DFT results

Within r2SCAN+rVV10, C22H24Te4 (P-1, no. 2) (remark: doubtful) is found to have a hole mass (harmonic mean over directions) of 3.850 m_e.

TaAsSe (Immm) was studied in r2SCAN meta-GGA, where its density of states within about 0.2 eV of the Fermi level equals 0.438 states/eV per atom.

MoPt5 (P4/mmm, no. 123) (in the CrPt5 lattice) was studied in DFT (PBEsol), where its mean distance to the nearest neighbour equals 2.702 Å and its mean distance from the Mo site to its 12 nearest neighbours equals 2.699 Å.

Au5GaP (P4/mmm) was studied in AM05, where its density of states within about 0.2 eV of the Fermi level equals 0.324 states/eV per atom.

Within HSE06 hybrid DFT, NaAuSe (Cmcm, no. 63) is found to have a calculated smallest direct gap of 2.929 eV.

PbFe2Cl6 (P-31m, no. 162) (in the PbMn2Cl6 lattice) was studied in TASK, where its density of states within about 0.2 eV of the Fermi level equals 1.104 states/eV per atom, its spin polarisation near the Fermi level equals -100 % and its largest spin moment on one atom equals 3.713 μB.

Within HSE06 hybrid DFT, NbIr2Co (P4/mmm) (remark: doubtful: it includes the strain energy of another functional's geometry) is found to have an energy relative to the Cmcm structure of -8.41 meV/atom.

Within DFT (PBEsol), PbHgS2 (P3m1, no. 156) is found to have an elastic constant C33 of 83.34 GPa, an elastic constant C44 of 11.29 GPa, a Poisson's ratio (Hill average) of 0.365, a longitudinal speed of sound in a polycrystal of 3.110 km/s, a transverse speed of sound in a polycrystal of 1.434 km/s and an elastic Debye temperature of 162.3 K.